Computed values

With HISS, we obtain for a single silicon vacancy near the boundary between SiO$_2$ and (001) Si$_{0.75}$Ge$_{0.25}$ epitaxially strained to Si (in the Si$_{0.75}$Ge$_{0.25}$, 8.9 Å away from interface 2, site bonded to 1 germanium and 3 silicon atoms) (remark: one site in one model; not converged with the cell's size; the same calculation in HSE06 missed its lab check) an E$_t$ − E$_v$ (+1/0), Si$_{0.75}$Ge$_{0.25}$ of 0.17 eV.

Calculations on H at an interstitial site near the interface between HfO$_2$/SiO$_2$ and strained Si$_{0.75}$Ge$_{0.25}$(001) (in-plane lattice parameter of Si) (0.6 Å into the amorphous SiO2 from interface 4, the lower (001) face of Si0.75Ge0.25 against SiO2, bonded to 2 Si at charge +1, bonded to 1 Si at charge -1) with hybrid DFT (HSE06) (remark: one site in one model; a lower state of another sort isn't counted; its depth differs with its charge; this method missed its lab check) yield an E$_t$ − E$_v$ (0/-1), Si$_{0.75}$Ge$_{0.25}$ of 0.78 eV, an E$_{CBM}$(Si$_{0.75}$Ge$_{0.25}$) − ε(0/-1) of 0.13 eV, a (0/-1) charge transition level above the VBM of amorphous HfO$_2$ of 4.29 eV, an E$_{CBM}$(a-HfO$_2$) − ε(0/-1) of 1.27 eV, a (0/-1) charge transition level above the VBM of amorphous SiO$_2$ of 4.87 eV and an E$_{CBM}$(a-SiO$_2$) − ε(0/-1) of 2.61 eV.